| Formula | Space group | Method | Result |
|---|---|---|---|
| Hf3SSe3Te4Zr | Cm | PBE+D3(BJ) | density 7.379 g cm⁻³; average nearest-neighbor distance ⟨d_NN⟩ 2.701 Å; unit cell dimension a 26.35 Å; b-axis length 3.778 Å; unit-cell edge length c 6.551 Å; angle between the a and c axes of the conventional cell 104.0 ° |
| Bi2S3Sb2SeTe2 | Pm | PBE+D3(BJ) | density 6.555 g cm⁻³; average nearest-neighbor distance ⟨d_NN⟩ 2.794 Å; unit cell dimension a 7.111 Å; b-axis length 4.100 Å; unit-cell edge length c 9.774 Å; angle between the a and c axes of the conventional cell 103.9 ° |
| AgK2Sb | Cmcm | GGA-PBE | density 3.618 g cm⁻³; average nearest-neighbor distance ⟨d_NN⟩ 3.165 Å; unit cell dimension a 10.61 Å; b-axis length 8.353 Å; unit-cell edge length c 6.375 Å; mean nearest-neighbour (NN) distance of antimony for a coordination number of 2 2.723 Å |
| MoSn6W2 | C222 | LDA | density 11.58 g cm⁻³; average nearest-neighbor distance ⟨d_NN⟩ 2.861 Å; unit cell dimension a 5.139 Å; b-axis length 8.904 Å; unit-cell edge length c 7.369 Å; mean nearest-neighbour (NN) distance of molybdenum for a coordination number of 10 2.925 Å |
| CdMgSeTe | I212121 | GGA-PBEsol | density 4.700 g cm⁻³; average nearest-neighbor distance ⟨d_NN⟩ 2.654 Å; unit cell dimension a 6.234 Å; b-axis length 6.241 Å; unit-cell edge length c 12.47 Å; mean nearest-neighbour (NN) distance of tellurium for a coordination number of 4 2.774 Å |
| Ge8NbTi2V | C222 | r²SCAN | density 7.295 g cm⁻³; average nearest-neighbor distance ⟨d_NN⟩ 2.599 Å; unit cell dimension a 8.595 Å; b-axis length 8.741 Å; unit-cell edge length c 4.973 Å; mean nearest-neighbour (NN) distance of vanadium for a coordination number of 10 2.745 Å |
| BaBi5SbSr | P4/mmm | GGA-PBEsol | density 9.197 g cm⁻³; average nearest-neighbor distance ⟨d_NN⟩ 3.494 Å; unit cell dimension a 4.941 Å; unit-cell edge length c 10.29 Å; mean nearest-neighbour (NN) distance of bismuth for a coordination number of 12 3.539 Å; mean nearest-neighbour (NN) distance of antimony for a coordination number of 12 3.559 Å |
| Ga2AlInAs2Bi2 | Pm | GGA-PBEsol | density 6.207 g cm⁻³; average nearest-neighbor distance ⟨d_NN⟩ 2.547 Å; unit cell dimension a 7.452 Å; b-axis length 4.313 Å; unit-cell edge length c 7.489 Å; angle between the a and c axes of the conventional cell 109.3 ° |